DFT results

crystal & symmetry & case & method & calculated bandgap [eV] \\
\hline
monoclinic Zn3S2Se & Cc, No. 9 & -2.4% uniaxial strain along [100] & HSE06@PBE & 3.16 \\
trigonal Cd6SSe5 & P3m1, No. 156 & - & HSE06@PBE & 1.33 \\